Calculated properties

crystal, symmetry, system, theory, result, measured
PTe16Se7O56, Cm, -, HSE06+D3, theoretical density 4.92 g cm⁻³; decomposition energy (negative if stable) 46 meV/atom, -
SmMnB4, Pbam, -, DFT (r2SCAN), theoretical density 6.77 g cm⁻³; decomposition energy (negative if stable) -4 meV/atom; density of states at the Fermi energy 0.26 per eV per atom, -
Zn8Ti7RuN16, P1, no spin, r2SCANh, theoretical density 5.14 g cm⁻³, -
PtTl, P6/mmm, -, DFT (r2SCAN), theoretical density 15.16 g cm⁻³; decomposition energy (negative if stable) 24 meV/atom; atomisation energy per atom 4.05 eV per atom; density of states at the Fermi energy 0.27 per eV per atom, -
Zn3AuGaS5, P1, -, r2SCAN+rVV10, theoretical density 5.18 g cm⁻³; decomposition energy (negative if stable) 61 meV/atom; atomisation energy per atom 3.47 eV per atom, -
CoAl31Bi16P16, C2, -, r2SCAN+rVV10, theoretical density 4.86 g cm⁻³; decomposition energy (negative if stable) 119 meV/atom; atomisation energy per atom 3.68 eV per atom, -
La7InTa8O8N16, Cm, -, hybrid DFT (HSE06), theoretical density 9.11 g cm⁻³; decomposition energy (negative if stable) 86 meV/atom, -
Ti3Re2Ag, P4/mmm, -, r2SCAN+rVV10, theoretical density 11.03 g cm⁻³; decomposition energy (negative if stable) 17 meV/atom; atomisation energy per atom 5.97 eV per atom; density of states at the Fermi energy 0.77 per eV per atom, -
SrCrHO2, P4/mmm, -, DFT (r2SCAN), theoretical density 5.23 g cm⁻³; decomposition energy (negative if stable) -53 meV/atom; atomisation energy per atom 4.80 eV per atom, -
ZrMnIr, Imma, -, DFT (r2SCAN), theoretical density 11.49 g cm⁻³; decomposition energy (negative if stable) -38 meV/atom; atomisation energy per atom 6.05 eV per atom; density of states at the Fermi energy 0.63 per eV per atom, -
AuO2, P42/mnm, -, DFT (r2SCAN), theoretical density 10.73 g cm⁻³; atomisation energy per atom 2.93 eV per atom; density of states at the Fermi energy 0.277 per eV per atom, -
KNa2GdI6, R3, -, r2SCAN+rVV10, theoretical density 4.09 g cm⁻³; decomposition energy (negative if stable) 32 meV/atom; atomisation energy per atom 3.16 eV per atom, -
Ti5Te4, I4/m, -, r2SCAN+rVV10, theoretical density 6.17 g cm⁻³; decomposition energy (negative if stable) -73 meV/atom; atomisation energy per atom 4.64 eV per atom; density of states at the Fermi energy 0.49 per eV per atom, -
Cs2HfI6, Fm-3m, -, DFT (r2SCAN), theoretical density 4.86 g cm⁻³; decomposition energy (negative if stable) -69 meV/atom; atomisation energy per atom 3.16 eV per atom, -
Cu7Cr8SbO32, P-1, -, r2SCAN+U, theoretical density 4.24 g cm⁻³; decomposition energy (negative if stable) 44 meV/atom; density of states at the Fermi energy 0.11 per eV per atom, -
chalcopyrite ZnSiSb2, -, -, r2SCAN+rVV10, theoretical density 5.16 g cm⁻³; decomposition energy (negative if stable) 40 meV/atom; atomisation energy per atom 3.02 eV per atom, -
In7V8WO32, C2/m, -, DFT (r2SCAN), theoretical density 4.89 g cm⁻³; decomposition energy (negative if stable) 45 meV/atom; atomisation energy per atom 5.45 eV per atom, -
Pt5AgSi, P4/mmm, -, DFT (r2SCAN), theoretical density 16.87 g cm⁻³; decomposition energy (negative if stable) 52 meV/atom; atomisation energy per atom 5.45 eV per atom; density of states at the Fermi energy 0.73 per eV per atom, -
ScVO3, Ibca, -, DFT (r2SCAN), theoretical density 4.31 g cm⁻³; decomposition energy (negative if stable) 25 meV/atom; atomisation energy per atom 6.66 eV per atom, -
YZn2FeTi2(PO4)6, R3, -, r2SCAN+U, theoretical density 3.48 g cm⁻³; decomposition energy (negative if stable) 57 meV/atom, -
MgHf2Pt2, P4/mbm, -, DFT (r2SCAN), theoretical density 13.44 g cm⁻³; decomposition energy (negative if stable) 42 meV/atom; atomisation energy per atom 6.12 eV per atom; density of states at the Fermi energy 0.63 per eV per atom, -
Ba2InTaO6, Fm-3m, -, DFT (r2SCAN), theoretical density 7.72 g cm⁻³; decomposition energy (negative if stable) -71 meV/atom; atomisation energy per atom 6.11 eV per atom, -
CaFe2O4-type SrY2O4, -, -, DFT (r2SCAN), theoretical density 5.35 g cm⁻³; decomposition energy (negative if stable) -11 meV/atom; atomisation energy per atom 6.68 eV per atom, "density 5.28 g/cm³ (polycrystal, 298 K, 98.8% dense, geometric measurement)"
Er2ZnGe3, P6/mmm, -, DFT (r2SCAN), theoretical density 8.64 g cm⁻³; decomposition energy (negative if stable) 129 meV/atom; density of states at the Fermi energy 0.30 per eV per atom, -
LuCu2Si2, I4/mmm, -, DFT (r2SCAN), theoretical density 7.92 g cm⁻³; decomposition energy (negative if stable) -77 meV/atom; atomisation energy per atom 4.86 eV per atom; density of states at the Fermi energy 0.19 per eV per atom, -
perovskite-type CdVO3, -, -, DFT (r2SCAN), theoretical density 6.65 g cm⁻³; decomposition energy (negative if stable) 44 meV/atom; atomisation energy per atom 4.94 eV per atom; density of states at the Fermi energy 0.26 per eV per atom, -
Ge5Te6, R-3m, -, r2SCAN+rVV10, theoretical density 6.31 g cm⁻³; decomposition energy (negative if stable) 24 meV/atom; atomisation energy per atom 3.25 eV per atom; density of states at the Fermi energy 0.50 per eV per atom, -
Li15Nb16O48, R3, -, DFT (r2SCAN), theoretical density 4.62 g cm⁻³; decomposition energy (negative if stable) 24 meV/atom; atomisation energy per atom 6.09 eV per atom; density of states at the Fermi energy 0.21 per eV per atom, -
ZrSI, Pmmn, -, r2SCAN+rVV10, theoretical density 4.99 g cm⁻³; decomposition energy (negative if stable) 1 meV/atom; atomisation energy per atom 5.05 eV per atom; density of states at the Fermi energy 0.35 per eV per atom, -
BaSnTeO6, P312, -, DFT (r2SCAN), theoretical density 5.56 g cm⁻³; decomposition energy (negative if stable) -33 meV/atom; atomisation energy per atom 4.69 eV per atom, -
thortveitite-type Sc2Ge2O7, -, -, DFT (r2SCAN), theoretical density 4.19 g cm⁻³; decomposition energy (negative if stable) 17 meV/atom; atomisation energy per atom 5.97 eV per atom, -
Ba3SnN, P63/mmc, -, DFT (r2SCAN), theoretical density 5.21 g cm⁻³; decomposition energy (negative if stable) 12 meV/atom; atomisation energy per atom 3.55 eV per atom; density of states at the Fermi energy 0.62 per eV per atom, -